DFT results

compound & system & theory & remark & isotropic ⁶⁷Zn hyperfine coupling constant [MHz] & ⁶⁷Zn hyperfine coupling Axx (smallest-magnitude principal value) [MHz] & principal value of A(⁶⁷Zn) with the second-largest magnitude [MHz] & zinc-67 principal hyperfine parameter A of largest magnitude [MHz] \\
\hline
a-In-Zn-O (cation ratio In:Zn = 1:3) & Zn atom (neighbours O at 1.94, 1.96 and 1.97 Å; nearest metal Zn at 2.69 Å; 2.0 Å from the defect) at an O vacancy (charge +1; the missing O was bonded to 4 Zn; nearest metals Zn at 1.7 Å, Zn at 2.0 Å, Zn at 2.4 Å, Zn at 2.5 Å and Zn at 3.4 Å) & LAK on r²SCAN geometries & not checked against measurements; a learned potential made the glass; the isotropic part lacks core polarization; this form is never the stable one in HSE06 & 161 & 150 & 153 & 179 \\